When cubic Zr2CO [Fd-3m] is calculated with DFT-r2SCAN, the shear modulus is 126 GPa and the Young's modulus is 315 GPa.
When trigonal Ta14InGa3SnC10 [P3m1] is calculated with DFT-r2SCAN, the shear modulus is 131 GPa and the Young's modulus is 328 GPa.
We ran DFT-r2SCAN on tetragonal Cu3As [I4/mmm] and found that its shear modulus is 25 GPa and its Young's modulus is 71 GPa.
When monoclinic Cu5Ta4O12 [C2/m] is calculated with DFT-r2SCAN, the shear modulus is 34 GPa and the Young's modulus is 93 GPa.